Computed values

Compound	Symmetry	Theory	Atomic volume [A^3/atom]
LaPdSb	F4̄3m, No. 216	PET-OMat-S (machine-learned potential)	26.8